| Crystal | Symmetry | Case | Theory | Remark | Conduction band minimum below the vacuum level [eV] | lab value |
|---|---|---|---|---|---|---|
| moganite (silicon(IV) oxide) | - | (001)-oriented surface, d_slab = 10.3 Å | HSE06@PBE | - | 4.15 | SiO2 (amorphous): electron affinity 0.9 eV (298 K) |
| In3GaSe4 | Pm | sheet, 1 layer | PBE0@PBE | doubtful | 3.84 | - |
| MgPbSSe (11-20) surface | R3m | d_slab = 6.1 Å | hybrid DFT (HSE06) | - | 3.59 | - |
| BAs (boron monoarsenide) | P6_3/mmc | 2D slab, 2 monolayers | r2SCAN+rVV10 | - | 4.62 | - |